According to HSE, a neutral Ag vacancy in Ag₆SrBa₂ [P3̄1m] (periodic cell with 27 atoms) has a DOS near EF (about ±0.4 eV) of 0.372 states/eV per atom.

At the GGA-PBEsol level, Na2SeS [P63mc] shows an average electron effective mass of 0.34 mₑ.